Computed values

According to MS0, NaLiTiF6 in P312 has an energy of mixing from Li2TiF6 and Na2TiF6 in the P-31m structure of 16.05 meV/atom.